When the chlorine–aluminum complex ($\mathrm{Cl_{O}}$–$\mathrm{Al_{Zr}}$) in m-ZrO$_2$ (charge +1, spin 1/2, on the O site with 3 Zr at a mean 2.09 Å, about C1 symmetry, nucleus: Zr with 7 O at 2.01 to 2.41 Å, 2.17 Å from the atom with the most spin) is calculated with DD-PBE0 on HSE06 geometries (remark: this charge is never the stable one; the isotropic part is numerically unsure by about 3 MHz; the isotropic part lacks core polarization), the a$_{iso}$(⁹¹Zr) is 11.0 MHz.

We ran r2SCAN+rVV10//rev-vdW-DF2 on CH$_2$CHNCCH$_2$ on the mixed cobalt/silicon-terminated CoSi$_2$ (110) surface (remark: the same calculation in rev-vdW-DF2 missed its lab check on binding energies; the surface itself rearranges) and found that its G$_{ads}$ (harmonic), 10 Pa, 200 °C is -1.80 eV, its G$_{ads}$ (harmonic), 10 Pa, 300 °C is -1.47 eV and its G$_{ads}$ (harmonic), 10 Pa, 400 °C is -1.13 eV.